Simulation summary

crystal	space group	case	method	remark	result
tetragonal NbAl$_3$	I4/mmm, tetragonal	D0₂₂, [111] uniaxial-stress tension (transverse and shear stresses zero)	r²SCAN	-	Nb-Al bond length (most elongated bond of this type) under a tensile strain of 12.5% 3.163 Å
amorphous gallium zinc oxide with an atomic Ga:Zn ratio of 5:1	-	O atom (neighbours Ga at 1.85 Å (which has 5 O), Ga at 1.87 Å (4 O), Ga at 2.06 Å (5 O)), pristine, quenched model 4, 1 eV broadening, energies calibrated against the measured ZnO peak	LAK with a full core hole on r²SCAN geometries	such values missed their lab check; a learned potential made the glass	E$_{onset}$ (O K-edge, σ = 0.25 Mb) 532.46 eV; intensity-weighted mean energy of the O K-edge absorption (528–548 eV) 538.89 eV; O K-edge NEXAFS peak position (1st of 3) 534.2 eV; position of the 2nd of 3 oxygen K-edge absorption peaks 538.4 eV; hν at O K-edge XAS peak 3 of 3 543.8 eV